DFT results

Compound	Symmetry	Functional	Calculated E_gap [eV]
BiO6Sr2Zr	P21/c, no. 14	HSE	0.0